Calculated properties

formula	case	functional	remark	harmonic vibrational frequency [cm^-1]
dried amorphous SiO2 with strained, exposed Si sites and 1.4 free OH/nm²	band of the bend of OH bonded to Si (one mode per cell) at the reacting site before the step O-H* + HfCl4 → O-HfCl3* + HCl, 1.5 nm² cell	PBEsol	such values missed their lab check in r2SCAN+rVV10; one small patch, and a learned potential made the glass	832